First-principles data

gas-phase dissociative ionization e⁻ + SiCl3(hfac) → SiCl3⁺ + hfac + 2 e⁻, hfac: hexafluoroacetylacetonato / PBE0-D3(BJ)//ωB97X-D3(BJ) (remark: not checked against measurements) / 0 K thermochemical threshold energy: 11.94 eV
alpha-Al2O3, Hf–Zr complex (Hf_Al–Zr_Al), charge 0, atom: Zr with 6 O at 2.08 to 2.19 Å and 1 Hf at 2.60 Å, part of the defect / HSE06 ΔSCF on r²SCAN geometries (remark: such values missed their lab check, which had only other elements; less sure, as charge may have moved towards the hole) / Zr 3d core-level binding energy shift relative to substitutional Zr on the Al site in charge state +1: -3.79 eV
SiH2 adsorbed on Ru/Si-terminated CsCl-type RuSi(110) precovered with 14.4 F per nm², 0.97 nm² cell / rev-vdW-DF2 (remark: the surface itself rearranges; the layer rearranges into a lower form than its reference; an adsorbed state may be short-lived; the layer has a lower arrangement that the search missed; the search may have missed a lower arrangement of the layer; may include a further rebuilding of the surface; the layer is metastable) / shortest Si–Ru bond length between adsorbate and surface: 2.38 Å / nearest-neighbor distance from adsorbate Si to surface Si: 2.83 Å / maximum Si-H bond length within the adsorbate: 1.49 Å
amorphous InGaZnO_x (In/Ga/Zn molar ratio 1/4/1), O atom (neighbours Ga at 1.84 Å (which has 4 O), In at 2.03 Å (5 O), Zn at 2.07 Å (5 O)), sample 1, generated by quenching, no defect introduced, smeared by 1 eV, energy axis anchored to the peak position measured for ZnO / LAK with a full core hole on r²SCAN geometries (remark: not checked against measurements; a learned potential made the glass) / O K-edge absorption cross section at the 1st of 3 peaks: 0.94 Mb / X-ray absorption cross-section σ at the 2nd of 3 O K-edge peaks: 0.74 Mb / O K-edge absorption cross section at the 3rd of 3 peaks: 0.75 Mb
O interstitial in the interfacial region of Al2O3 on As-terminated (001) In0.5Ga0.5As, 2.9 Å into the amorphous Al2O3 from interface 1, the upper As-terminated (001) face of In0.5Ga0.5As against Al2O3, bonded to 3 Al at charge -2 / HSE06 (remark: one site in one model; the defect moves or rebonds away from this site) / net spin moment, q = -2: 0.00 Bohr magnetons / nearest-neighbour distance of the O atom (O–Al), q = -2: 1.785 Å / atomic charge of O in the intrinsic atomic orbital basis, charge state -2: -0.89 e
4H-SiC (space group P63mc), O on C's site next to Sc on Si's site, on the hexagonal site of C and the quasi-cubic site of Si, net spin 0 μB at charge +1 and 1 μB at charge 0 / HSE06 (remark: such values missed their lab check) / reorganization energy in charge state +1, from the optimized geometry of charge state 0: 1.10 eV / mean number of phonons emitted (Huang–Rhys factor) on relaxing in charge state +1 from the charge 0 geometry: 24 / ħω_eff, charge state q = +1, along the +1/0 configuration coordinate: 44 meV / ħω_eff, charge state q = 0, along the +1/0 configuration coordinate: 38 meV / emission FWHM at 0 K for hole capture in charge state 0: 0.43 eV
AlNi (space group Pm-3m, #221), randomly placed Ge atoms on Al sites, 11.8 defects per 100 lattice sites, i.e. 24% of the Al sublattice / LDA on PBEsol geometries / DOS at E_F: 0.35 states/(eV atom)
N-doped antipolar Pbca ZrO2 (3.12% of anion sites) with charge-compensating vacancies on 1.56% of the O sites, constrained to polar-phase (001) (ε_biaxial = 0%), own most stable orientation, Zr32O61N2 per cell / r²SCAN (remark: not checked against measurements) / total energy relative to the ferroelectric orthorhombic (Pca2_1) film: -6.1 meV per formula unit
wurtzite GaN (space group P6_3mc, #186), Ge–N complex (Ge_Ga–N_i), net magnetization 1 μB (q = +1), 0 μB (q = 0) / HSE06 + one-dimensional multiphonon theory (remark: the carrier changes its orbital on the way; from an extrapolated curve; such values missed their lab check badly, and real capture can be far faster) / direct multiphonon hole capture cross-section at room temperature, charge state 0: 2.7e-18 cm² / direct multiphonon hole capture cross-section at 150 K, charge state 0: 8.5e-19 cm² / direct multiphonon hole capture cross-section at 450 K, charge state 0: 8e-18 cm² / direct multiphonon hole capture coefficient at room temperature for the defect in charge state 0: 2.7e-11 cm³/s / activation energy of the hole capture cross section near 300 K for charge state 0: 0.06 eV
elementary step IrCl3* → IrCl2* + Cl* on Zn-covered Ir(111) with 15.5 preadsorbed Zn atoms per nm², 1.03 nm² cell / r²SCAN+rVV10//rev-vdW-DF2 (remark: the same calculation in rev-vdW-DF2 missed its lab check on clean surfaces' barriers; it may split as it lands) / forward barrier E_a,fwd, referenced to the adsorbed reactant: 0.10 eV
amorphous InGaZnO_x (In/Ga/Zn molar ratio 3/2/1), In atom (bonded to 6 O; 3.21 Å from the defect) at interstitial H (charge +1; as a hydroxyl; nearest metals Ga at 2.4 Å, Zn at 2.7 Å, In at 2.7 Å, Ga at 2.8 Å and In at 3.2 Å) / HSE06 on r²SCAN geometries (remark: such values missed their lab check, which had only other elements; a learned potential made the glass) / ¹¹⁵In quadrupole coupling C_Q (eQV_zz/h): 350 MHz
initially bare diamond(100), with symmetric dimers (2×1), after adsorbing 4.0 HF per nm², removal of one surface atom as CF(g), 1.01 nm² cell / rev-vdW-DF2//r²SCAN+rVV10 (remark: not checked against measurements; an upper bound; its electronic state is in doubt; r2SCAN+rVV10's magnetism here may be an artefact) / ΔE_rem (minimum over sites found, any ligands supplied by the surface): 8.70 eV